DFT results

formula & symmetry & system & method & remark & largest spin moment on one atom [μB] \\
\hline
Y$_2$Fe$_3$Si & P6$_3$/mmc & (10$\bar{1}$0) slab, film thickness 13.2 Å & PBEsol & doubtful: the result may have an error that comes from the set-up or the analysis & 2.081 \\
Rb$_2$NiBr$_5$ & I4mm & - & r²SCAN & - & 0.916 \\
CsVSSe$_2$ & P$\bar{1}$ & (010) slab, film thickness 13.1 Å & r2SCAN+rVV10 & - & 1.441 \\
Ra$_2$FeTaO$_6$ & Fm$\bar{3}$m & - & GAM & not the ground state & 4.009 \\
HBiSe$_2$O$_6$ & Cmc2$_1$ & germanium at the bismuth position, on 1 of 4 sublattice sites & r2SCAN+D3(BJ) & - & 0.193 \\
Sr2Mn2SnO8 & C2/m & (110) surface, 15.5 Å film & PBEsol & - & 2.503 \\
α-TeO2 & P41212 & Re substituting for Te, 1 in 8 & HSE06 & doubtful: the result may have an error that comes from the set-up or the analysis & 1.708 \\
Li$_8$IrO$_6$ & R$\bar{3}$ & - & HISS & - & 0.662 \\
NbCr$_2$Se$_6$ & C2/m & two-dimensional (2D) nanosheet, 1L & HISS & - & 3.096 \\
H$_4$CrO$_2$Cl$_2$ & C2/m & - & SCAN+rVV10 & not the ground state & 3.716 \\
thortveitite-type Mn$_2$P$_2$O$_7$ & - & - & PBEsol & not the ground state & 4.302 \\
YFeF$_6$ & C2/m & (100) slab, film thickness 10.5 Å & LDA & - & 4.281 \\
In4As3Sb & P-4m2 & Sn substituting for As (site 2 of 2), 1 in 12 & sX-LDA & - & 0.330 \\
orthorhombic CuGeO$_3$ & - & two-dimensional (2D) nanosheet, 1L & LDA & not the ground state & 0.000 \\
orthorhombic perovskite ScAlO$_3$ & - & hafnium at the aluminum position, on 1 of 8 sublattice sites & optB88-vdW & doubtful: differences from other cells or methods may come from unequal k-meshes, smearings or other settings & 0.247 \\
Mn$_2$Cl$_2$BrI & Cm & - & SOGGA & - & 4.415 \\